PBE0-D3(BJ)//ωB97X-D3(BJ) predicts that the gas-phase dissociation InEtCl2 → InCl2 + C2H5 (remark: not checked against measurements) has a bond dissociation energy at 0 K of 2.36 eV.

PBE0-D3(BJ)//ωB97X-D3(BJ) gives the splitting of BCl(g) into atomic boron and atomic chlorine (remark: not checked against measurements) a bond dissociation energy at 0 K of 5.25 eV.

r2SCAN-D4//ωB97X-D3(BJ) predicts that the reaction Ir(SiH3)(CO)2(g) → Ir(CO)2(g) + SiH3(g) (remark: not checked against measurements; includes a large, rough spin-orbit shift) has a bond dissociation energy at 0 K of 2.86 eV.

r2SCAN-D4//ωB97X-D3(BJ) predicts that the gas-phase dissociation Al(allyl) → Al + allyl (remark: not checked against measurements) has a bond dissociation energy at 0 K of 2.56 eV.

r2SCAN-D4//ωB97X-D3(BJ) gives the gas-phase dissociation CH2NMe2 → NMe2 + CH2 (parent molecule: dimethylaminomethyl radical) (remark: not checked against measurements) a bond dissociation energy at 0 K of 3.82 eV.

B2GP-PLYP-D3(BJ)//ωB97X-D3(BJ) gives the gas-phase dissociation BEtCl → BCl + C2H5 (remark: not checked against measurements) a bond dissociation energy at 0 K of 2.68 eV.

CCSD(T)//ωB97X-D3(BJ) gives the gas-phase dissociation MeCHO → CH3CO + H (parent molecule: acetaldehyde) (remark: not checked against measurements) a bond dissociation energy at 0 K of 3.78 eV.

CCSD(T)//ωB97X-D3(BJ) predicts that the gas-phase dissociation PH2(OMe) → PH(OMe) + H (remark: not checked against measurements) has a bond dissociation energy at 0 K of 3.30 eV.

ωB97M-V//ωB97X-D3(BJ) gives the gas-phase dissociation BMe2Cl → BMeCl + CH3 (remark: not checked against measurements) a bond dissociation energy at 0 K of 4.56 eV.

PBE0-D3(BJ)//ωB97X-D3(BJ) predicts that the splitting of CuH(g) into atomic copper and atomic hydrogen (remark: not checked against measurements) has a bond dissociation energy at 0 K of 2.55 eV.

ωB97M-V//ωB97X-D3(BJ) gives the gas-phase dissociation GaMe2(OPh) → GaMe2 + OPh (remark: not checked against measurements) a bond dissociation energy at 0 K of 3.46 eV.

PBE0-D3(BJ)//ωB97X-D3(BJ) predicts that the gas-phase dissociation TaCl5(thf) → TaCl5 + THF (thf: tetrahydrofuran) (remark: not checked against measurements) has a bond dissociation energy at 0 K of 1.06 eV.